TaNiCoCu3 [R3m]; MACE-MPA-0 (machine-learned potential); shear modulus (Hill average): 79.05 GPa; Young's modulus (Hill average): 208.9 GPa; highest zone-centre vibration of the computed cell: 379.6 cm⁻¹; energy of mixing from TaNiCu4 and TaNiCo4 in the F-43m structure: 32.16 meV/atom; Poisson's ratio (Hill average): 0.321; longitudinal speed of sound in a polycrystal: 5.239 km/s
MgSbO$_{2}$F [No. 11], -2% uniaxial strain along [001]; r2SCAN+rVV10+SOC; calculated smallest direct gap: 4.194 eV